Formula	Symmetry	Method	Net moment [μB per atom]
CdFe4V2O12	No. 1	r2SCAN+U	0.0